r²SCAN predicts that CuIn3P2Te2 (P-4m2) (remark: without LO-TO splitting) has a highest phonon wavenumber at q = 0 (without LO–TO splitting) of 310 1/cm.